DFT results

According to r²SCAN+rVV10 shifted to the HSE06 gap, CsCuS₄ (P2₁2₁2₁) has an energy at which direct absorption first reaches 1 per micrometre of 2.87 eV, a theoretical E_onset − E_g of 0.03 eV, an energy at which direct absorption first reaches 10 per micrometre of 2.93 eV, an absorption coefficient at 589 nm from direct transitions of 0.00 per μm and a theoretical maximum power conversion efficiency of a 0.5 μm thick solar cell from direct absorption of 6.1 %.

According to r²SCAN, NbWRhIr (I4̄m2) has an unscreened Drude ħω_p of 7.42 eV, a lowest of the three principal unscreened plasma energies of 6.59 eV, a lowest plasmon energy ħω_pl of 9.77 eV, a solar energy absorption of an opaque layer of 36 %, a visible light transmission (VLT) through a 10 nm film of 11 % and a width of the energy range where the principal components of Re ε differ in sign of 0.00 eV.

At the r²SCAN level, Sc₃ZrC₂Te₂ (P3m1) shows an ε′(633 nm) of 8.6 and an Im(ε) at 633 nm of 13.

At the r²SCAN+U shifted to the HSE06 gap level, CsFeTi₂O₆ (C2/c) shows a n_∞ of 1.92, an ε_∞ of 3.70, an index of refraction n for 589 nm light of 1.98, a long-wavelength birefringence of 0.091, a birefringence at 589 nm of 0.107 and an Abbe value of 21.

According to r²SCAN, PbZr(PO₄)₂ (C2/m) has an average atomic basin volume of lead from Bader analysis of 22.4 Å³, an average atomic basin volume of zirconium from Bader analysis of 10.0 Å³, an average atomic basin volume of phosphorus from Bader analysis of 2.8 Å³ and an average atomic basin volume of oxygen from Bader analysis of 16.2 Å³.

According to r²SCAN, YFe₄B (P6/mmm) has a DOS at E_F of 0.39 per eV per atom.

At the r²SCAN level, La₂MgIr₄Sb₃ (P4̄m2) shows an avg. Im ε_inter for λ from 800 to 2500 nm of 27.

At the r²SCAN+U level, EuNp(PO4)2 (P-1) shows an atomic volume of 12.2 Å^3/atom.

According to r²SCAN, InNbB₂O₆ (Pmn2₁) has a mean net atomic charge of In from Bader analysis of 0.88 e, a mean net atomic charge of Nb from Bader analysis of 2.93 e, a mean net atomic charge of B from Bader analysis of 2.43 e and a mean net atomic charge of O from Bader analysis of -1.44 e.

At the HSE06 level, K₂CaI₂Cl₂ (I4/mmm) shows a theoretical direct band gap of 5.10 eV, a theoretical band gap including spin-orbit coupling of 4.77 eV and a theoretical lowest direct energy gap with spin–orbit effects of 4.77 eV.

At the r²SCAN level, Mg₆InSn₂ (Immm) shows an elastic stiffness C11 of 70.3 GPa, an elastic stiffness C12 of 38.8 GPa, an elastic stiffness C13 of 28.4 GPa, an elastic stiffness C22 of 64.1 GPa, an elastic stiffness C23 of 30.3 GPa and an elastic stiffness C33 of 88.0 GPa.

At the r²SCAN level, Ca2Pd3Si2 (C2/m) shows a calcium electric field gradient (V_zz) of 2.04 ×10²¹ V/m², an asymmetry parameter η of the Ca EFG tensor of 0.91, a magnitude of e²qQ/h at the Ca site of 2.02 MHz, a highest pure quadrupole resonance frequency of calcium of 0.394 MHz, a silicon electric field gradient (V_zz) of -1.25 ×10²¹ V/m² and an asymmetry parameter η of the Si EFG tensor of 0.37.